Computed values

MgY2HfO6 (R3), Se substituting for O (site 1 of 2), 1 in 24 by rMS-RPBEl (remark: doubtful: it includes the strain energy of another functional's geometry) => substitution energy 5.08 eV
Mg<sub>4</sub>Au<sub>2</sub>Sn (R-3m, No. 166), Pb<sub>Sn</sub>, sublattice concentration 1/4 by PBEsol+D3(BJ) (remark: doubtful: it includes the strain energy of another functional's geometry) => substitution energy 0.42 eV
LiNbO3-type ZnSnO3 (R3c), Mg substituting for Zn, 1 in 8 by DFT-PBEsol => substitution energy -2.76 eV
ordered LiBa<sub>0.5</sub>Ca<sub>0.5</sub>P (P-3m1, No. 164), Rb<sub>Ba</sub>, sublattice concentration 1/4 by vdW-DF3-opt1 => substitution energy 2.08 eV
magnesium sulfide (Pmmn, No. 59), Bi<sub>Mg</sub> (site 2 of 2), sublattice concentration 1/24 by DFT-PBEsol => substitution energy 3.50 eV
ordered Cd<sub>0.625</sub>Hg<sub>0.375</sub>Se<sub>0.25</sub>Te<sub>0.75</sub> (Pmm2, No. 25), Sb<sub>Te</sub> (site 2 of 4), sublattice concentration 1/12 by r2SCAN+D4 (remark: doubtful: it includes the strain energy of another functional's geometry) => substitution energy 1.48 eV
bismuth oxytelluride (I4/mmm, No. 139), As<sub>Te</sub>, sublattice concentration 1/5 by MACE-MPA-0 (machine-learned potential) => substitution energy 1.58 eV
Hf<sub>2</sub>V<sub>3</sub>Pt (R-3m, No. 166), Zn<sub>Pt</sub>, sublattice concentration 1/4 by DFT-PBEsol => substitution energy 2.36 eV
Ti<sub>4</sub>Ir<sub>7</sub>Si<sub>6</sub> (Im-3m, No. 229), Nb<sub>Ti</sub>, sublattice concentration 1/8 by DFT-HSE06 (remark: doubtful: it includes the strain energy of another functional's geometry) => substitution energy 1.41 eV
La<sub>4</sub>LuScO<sub>9</sub> (Cm, No. 8), N<sub>O</sub> (site 1 of 9), sublattice concentration 1/18 by DFT-r2SCAN => substitution energy 5.20 eV
PdCu4 (C2/m), Au substituting for Pd, 1 in 6 by DFT-HSE06 => substitution energy 0.38 eV
Ca2TeCl2 (P-3m1), Se substituting for Te, 1 in 6 by DFT-PBEsol => substitution energy -0.66 eV
LaScNi4 (F-43m), Hf substituting for Sc, 1 in 4 by MACE-MPA-0 (machine-learned potential) => substitution energy 0.45 eV
Mo<sub>2</sub>Si (I4/mcm, No. 140), Cr<sub>Mo</sub>, sublattice concentration 1/16 by BEEF-vdW => substitution energy 0.47 eV
A15 V<sub>3</sub>Ir, Li<sub>Ir</sub>, sublattice concentration 1/8 by MS-B86bl (remark: doubtful: it includes the strain energy of another functional's geometry) => substitution energy 4.20 eV
MgZrGa<sub>6</sub> (P4/mmm, No. 123), Hg<sub>Ga</sub> (site 2 of 2), sublattice concentration 1/24 by r2SCAN+SOC => substitution energy 0.31 eV